Simulation summary

Crystal	Space group	Case	Theory	Remark	Highest optical phonon frequency at Γ [cm⁻¹]
ordered CdS0.25Se0.75	R3m	-2% (0001) biaxial strain	PET-OMat-S (machine-learned potential)	without LO-TO splitting	264